First-principles data

Al$_{2}$Ga$_{4}$P$_{5}$As in Pmm2, external pressure of 2 GPa by PBEsol => largest Ga–ligand distance in the first coordination shell 2.406 angstrom, relative volume change -2.262 %
InB$_{3}$N$_{3}$Sb in Pmm2 by vdW-DF-C09 => enthalpy of formation -0.22 eV per atom